| compound | symmetry | case | theory | result |
|---|---|---|---|---|
| Al1 Mn1 Si1 | I4mm | - | r2SCAN meta-GGA | volume 11.9 Å³/atom |
| PbBAsO5 | P31 | neutral O vacancy (site 3 of 5), 24-atom cell | HSE06 hybrid DFT | theoretical largest E_g near the Fermi energy 4.762 eV; theoretical gap between the highest occupied and lowest unoccupied levels 4.762 eV |
| Al1 W2 | - | film with its surfaces parallel to the (112̄0) planes, parent-cubic {110} orientation, with a thickness of about 13 Å | DFT (PBEsol) | density of states within about 0.2 eV of the Fermi energy 0.653 states/eV per atom |
| Nb3B4 | C2/m | Hf substituting for Nb (7-fold site), 1 in 15 | DFT (PBEsol) | energy of substitution -0.16 eV |
| Al1 Rh5 Ti4 (101) | P4/mmm | 8.6 Å thick film | HSE06 hybrid DFT | theoretical band gap 0.00 eV |
| Bi1 O2 Sb3 Sr8 | Amm2 | - | MACE-MPA-0 (machine-learned potential) | volume 31.2 Å³/atom |
| Sc3AlN2 | P63/mmc | B substituting for N, 1 in 16 | r2SCAN meta-GGA | density of states within about 0.4 eV of the Fermi energy 0.351 states/eV per atom |
| Ge1 P1 Ru2 Sr1 | I4mm | Ru-site Co, 1/10 substitution | r2SCAN meta-GGA | lattice constant a 4.139 Å; c-axis length 10.68 Å; average distance from the dopant site to its 4 nearest neighbors 2.319 Å; relative variation of the volume per atom -0.899 % |